DFT results

AsCa2Cd2I2Sb (Fmm2) was studied in WC, where its alloy formation enthalpy from the Pmm2 parent compounds CaCdAsI and CaCdSbI equals -0.619 meV atom⁻¹.